compound, symmetry, case, experiment, theory, remark, result
W₃Ir, "Pm-3n, cubic", -, -, OFR2, -, ΔEf -0.01 eV atom⁻¹
MgZr3C2, P63/mmc, -, -, LDA, -, electronic density of states near the Fermi level (within about 0.4 eV) 0.553 states/eV per atom
hexagonal Sb2Te, P-3m1, -, "a = 4.274, c = 17.652 Å (trigonal)", r2SCAN+D3(BJ), -, cell parameter a 4.308 angstrom; c-axis length 17.75 angstrom
AcSCl, F-43m, "(110) surface, 7.4 Å film", -, PBEsol, -, conduction band minimum below the vacuum level 1.77 eV
magnesium orthovanadate, "R-3m, rhombohedral", -, -, PET-OMAD-S+D3(BJ) (machine-learned potential), -, incompressibility 126 GPa
L12 Mn3Sb, Pm-3m, "(111) surface, 6.5 Å film", -, r2SCAN, -, specific surface energy 1.20 J m-2
Li₂CaBr₄, "C2/m, monoclinic", "(010) facet, 8.5 Å thin film", -, PBEsol, -, specific surface energy 0.27 J m-2
MgB₂F₈, "C2/m, monoclinic", "2D sheet, 2-layer slab", -, LDA, -, ionization energy 10.40 eV
Sr₂MgAu₄In₃, "C222, orthorhombic", "Au-site Pt (Pt_{Au}) (site 1 of 3), site fraction 1/12", -, HSE06, -, substitution energy E_sub -0.55 eV
HfSnS2, R-3m, "(11-20) surface, 13.9 Å film", -, PET-MAD-S 1.6 (machine-learned potential), -, specific surface energy 0.72 J m-2
MgZn₂Te₃, "Cc, monoclinic", "(010) facet, 19.8 Å thin film", -, HSE12s, -, conduction band minimum below the vacuum level 3.15 eV
Mn₂Fe₃Pd₃Ni₂, "P4mm, tetragonal", "(110) facet, 7.6 Å thin film", -, HSEsol, not the ground state, magnetization M 2.10 μB/atom
MnFe₂PdNi₂, -, "film, in (110) orientation,, ca. 7 Å thick", -, mBEEF, -, work function φ 4.51 eV
CaGa4O7, C2/c, "Pb substituting for Ga (site 2 of 2), 1 in 8", -, OFR2, doubtful: it includes the strain energy of another functional's geometry, substitution energy E_sub 3.51 eV
Fe4CoGa2, R-3m, "Os substituting for Fe (next to 3 Co, 7 Fe and 4 Ga), 1 in 16", -, r2SCAN, -, cell parameter a 4.109 angstrom; c-axis length 17.58 angstrom; average distance from the dopant site to its 14 nearest neighbors 2.704 angstrom; change in average atomic volume 1.004 %
VTe₄, "P4/nbm, tetragonal", "2D sheet, 1-layer", -, HSE06+D3(BJ), -, magnetization M 0.26 μB/atom